First-principles data

rock-salt MgO(100) on tetragonal BaCu2O2(101) / r²SCAN+rVV10 / work of separation: 0.629 J/m^2 / minimum atom–atom distance between film and substrate: 2.06 Å / interface dipole potential step ΔV: 1.37 eV
zircon-type HfSiO4(110) on monoclinic Zn3Mo2O9(001) / r²SCAN+rVV10 / work of separation: 1.03 J/m^2 / minimum atom–atom distance between film and substrate: 1.90 Å / interface dipole potential step ΔV: 0.370 eV
hexagonal GaN(11-20) on orthorhombic Ge2ON2(110) / r²SCAN+rVV10 / work of separation: 2.89 J/m^2 / minimum atom–atom distance between film and substrate: 1.85 Å / interface dipole potential step ΔV: -0.239 eV
Cu/AlGaAs2(001) metal-semiconductor junction / DFT (r2SCAN) / interface energy E_int: 1.29 J/m^2